r2SCAN+rVV10 predicts that a surface Al atom (bonded to F and 3 N; 1.7 Å below the adsorbate-free surface's top heavy atom; one of 2 alike) beside intact adsorbed TiCl4 on AlN (0001) face with adsorbed fluorine (F/top-layer Al atomic ratio = 0.75) (coverage 1.00 per nm²) (remark: the slab has an unscreened polarization field; a bond of the surface opens) has a bond distance R(Al–F) of 1.65 Å, a shortest Al–N bond length of 1.90 Å and a maximum Al–N bond length of 1.94 Å.